Calculated properties

compound; case; method; remark; shortest Sn-Te bond distance (Sn coordination number 5) [Å]; distance from 5-coordinate Sn to its farthest Te neighbor [Å]
SnS-type SnTe monolayer; at +1% biaxial strain, uniform polarization reversal at fixed lattice, at the transition state; r2SCAN+rVV10; not checked against measurements; 2.89; 3.41